First-principles data

mono-Cl-terminated Si(100)-(2×1) (one Cl bonded to each dimer atom), etch step (*Si)2SiCl2 + H(g) → (*Si)SiHCl2 + *Si• (H• breaking the Si-Si back bond; once the site has reacted with 1 Cl2), 1.18 nm² surface cell by r²SCAN+rVV10 (remark: not checked against measurements; includes the strain of a crowded layer) → binding energy of the reactant on the surface before reaction (negative if bound) -0.07 eV, reaction energy relative to the separated reactants -2.39 eV
low-cristobalite SiO2(101) with 4.9 single silanol groups per square nanometre, reaction O-Hf(NEtMe)3* + H → O-Hf(NEtMe)2(NMeCHMe)* + H2 (hydrogen abstraction by a radical; following O-H* + Hf(NEtMe)4 → O-Hf(NEtMe)3* + HNEtMe; the grafted Hf is bonded to one O and one OH of the surface), 1.63 nm² surface cell by HSE06-D3(BJ)//r²SCAN+rVV10 (remark: not checked against measurements) → pre-reaction adsorption energy, negative when bound 0.03 eV, energy of the separated products relative to the separated reactants -0.46 eV, best-site reaction energy including product desorption, from separated reactants to separated products (best of the sites found) -0.57 eV, energy of the adsorbed products relative to the separated reactants, before desorption -0.52 eV, desorption energy of the gaseous product 0.07 eV
uncovered Cu(110) surface, reaction SiMe3(NMe2) → SiMe3* + NMe2* (dissociative adsorption), 1.08 nm² surface cell by r²SCAN+rVV10 (remark: not checked against measurements) → pre-reaction adsorption energy, negative when bound -1.29 eV, reaction energy from separated reactants to product -1.12 eV
Cl-covered Si(001)-2×1, reaction BH3(g) + Cl* → BH2* + HCl(g) (exchange with a surface group; the two bonds swap partners) at a surface Ge atom next to Si, 2.36 nm² cell by r²SCAN+rVV10 (remark: not checked against measurements) → reactant Ead (negative for exothermic adsorption) -0.32 eV, reaction energy with reactants and products at infinite separation 0.38 eV, reaction energy ΔEr before product desorption, referenced to the separated reactants -0.07 eV, desorption energy of the gas-phase product 0.45 eV